- Ho-doped polar orthorhombic Hf₀.₅Zr₀.₅O₂ (Pca2₁) with Ho on 12.5% of cation sites and charge-compensating vacancies on 3.12% of O sites, stress-free, one quasi-random Hf14Zr14Ho4O62 cell, lowest unconstrained path found for polarization reversal in 32 formula units: r2SCAN (remark: not checked against measurements) ΔE_sw (switching barrier) 68.5 meV per formula unit
- non-crystalline Ga-Zn oxide of metal composition Ga:Zn = 5:1, H atom (neighbours Zn at 1.74 Å (which has 4 O), Ga at 2.03 Å (3 O); nearest O at 2.48 and 2.61 Å; H at 1.82 Å) with the most spin in its sphere at an O vacancy holding two H (charge +1; as two H on metals; the missing O was bonded to 2 Ga and 1 Zn; nearest metals Ga at 1.8 Å, Ga at 2.2 Å, Zn at 2.3 Å, Ga at 2.9 Å and Ga at 3.2 Å): LAK on r2SCAN geometries (remark: a learned potential made the glass; the structure isn't a minimum in HSE06; this form is never the stable one in HSE06) isotropic part of the ¹H hyperfine tensor 955 MHz, ¹H A-tensor principal value (smallest by absolute value) 951 MHz, ¹H hyperfine coupling tensor principal component (intermediate in magnitude) 956 MHz, principal hyperfine parameter A_ii of ¹H (largest in magnitude) 958 MHz
- a shorted capacitor of polar (Pca21) ZrO2 (001) between Mo(110) electrodes, 8 cation planes thick, bcc Mo strained to fit the film, abrupt single-domain model, polarization counted from cubic fluorite, with 1/2 O removed for each outermost cation at its top interface, polarized toward the top interface: PBEsol on r2SCAN+rVV10 geometries (remark: not checked against measurements) internal electric field along the film normal (positive along the polarization) -1.7 MV/cm
- hydroxylated α-Al₂O₃(0001) surface with 15.3 nm⁻² of bridging OH, reaction O-H* + SnMe(NMe2)3 → O-SnMe(NMe2)2* + HNMe2 (first ligand exchange), 1.37 nm² cell: RPBE//r2SCAN+rVV10 (remark: r2SCAN+rVV10 missed its lab check on barriers) forward barrier from the adsorbed state 1.13 eV, saddle-point energy relative to the reactant asymptote 1.58 eV, ΔE‡_rev (adsorbed products → TS) 0.04 eV
- additional B atom in a-Ti₄₂Si₈N₅₀, mean over cells, without zero-point energy: r2SCAN (remark: not checked against measurements; a most stable site has a host atom moved to another place, and a lower one may have been missed; the glass itself settled at a site, which makes this unsure; a cell of the glass isn't fully settled; a learned potential made the glass) lowest-energy-site solution energy per atom vs. α-rhombohedral B -0.94 eV
- reaction Ir(MeCp)(chd)* → Ir(cyclo[CH2CHCHCHCHCH])(MeCp)* + H* on Ir(211) precovered with 1.6 (MeCp) per nm², 1.82 nm² cell, chd: 1,3-cyclohexadiene: harmonic transition-state theory on RPBE//rev-vdW-DF2 (remark: an adsorbate's ring lies on the surface, and has nearly left its metal; may be too fast, as any rise to the separated fragments isn't counted; the reactant is unbound in this method, so this means little) 200 °C forward rate constant, log10(k/s⁻¹) 1.4, 300 °C forward rate constant, log10(k/s⁻¹) 3.4, 400 °C forward rate constant, log10(k/s⁻¹) 4.8
- 3C-SiC in F-43m, Ag on Si's site, 3C polytype, charge -1, spin 1, about C3v symmetry, nucleus: Ag with 4 C at 2.12 to 2.15 Å, part of the defect, 2.15 Å from the atom with the most spin: PBEsol on HSE06 geometries (remark: transition-metal guests' couplings missed their lab check; the orbital term is left out, and may be large) ¹⁰⁷Ag dipolar hyperfine coupling T (A_∥ = a_iso + 2T) 9.14 MHz
- interstitial H near the interface of HfO2 on Ga-terminated GaAs(001), 0.1 Å into the GaAs from interface 2, the lower cation-terminated (001) face of GaAs against HfO2, bonded to 1 O at charge +1, bonded to 1 Ga + 1 Hf at charge -1, Fermi level at the VBM of GaAs, against H2 molecules: HISS (remark: one site in one model; the H stays a proton, with its electrons on the stack's own atoms; not checked against measurements) ΔE_f, charge state 0 0.99 eV
- Si0.5Ge0.5(100)-(2×1), with one F on each dimer atom, etch step (*Si)GeF3 + *Ge-F → *Si + *Ge + GeF4(g) (GeF4 leaving, with a neighbour's F; once the site has reacted with 2 F2), at the Ge that starts bonded to F at 1.70, F at 1.76, F at 1.76, F at 2.27 and Si at 2.37 Å, whose 2.37 Å bond breaks, 1.22 nm² cell: r2SCAN+rVV10 (remark: may include the relief of strain in an etched pit; one random arrangement of the alloy) change in supercell dipole along the outward surface normal, from the pre-reaction surface to the post-reaction surface free of gaseous products 0.29 e Å
- ordered In₀.₅Al₀.₅P in P4̄m2, no. 115, La_In, with the pure elements as reservoirs: rev-vdW-DF2 with HSE06 band edges (remark: not checked against measurements) midgap formation energy -0.47 eV, defect charge state q (E_F at midgap) 0.00 e
- a single Hf adatom at a close-packed step of Ni(100): transition-state theory on r2SCAN+rVV10 with RPBE's prefactor (remark: this method missed its lab check on barriers; the adatom is metastable, as it's lower once it enters or rearranges the surface) terrace site-to-site jump frequency per path at 25 °C 55 s⁻¹, terrace site-to-site jump frequency per path at 100 °C 7100 s⁻¹, terrace site-to-site jump frequency per path at 250 °C 1.8e+06 s⁻¹, terrace site-to-site jump frequency per path at 400 °C 3.9e+07 s⁻¹
- amorphous SiO₂ with 4.1 OH/nm², band of the O-H stretch of hydrogen-bonded OH bonded to Si (the lower in wavenumber of 2 such; one mode per cell) at the reacting site before the step O-H* + SiMe3(OEt) → O-SiMe2(OEt)* + CH4, 1.5 nm² cell: rev-vdW-DF2 (remark: one small patch, and a learned potential made the glass) average bond length for the stretching mode 0.992 Å